DFT results

[r2SCAN] amorphous InGaZnO4, Zn atom (bonded to 4 O; 3.05 Å from the defect) at an O vacancy holding one H (charge -1; as H on metal; the missing O was bonded to 2 In and 1 Zn; nearest metals In at 2.0 Å, In at 2.1 Å, Zn at 2.4 Å, Ga at 2.8 Å and Ga at 2.9 Å) (remark: such values missed their lab check; a learned potential made the glass; metals trap two of the electrons, and in HSE06 such forms are almost never as stable as charge +1): ⁶⁷Zn C_Q = 20.2 MHz, η_Q = 0.42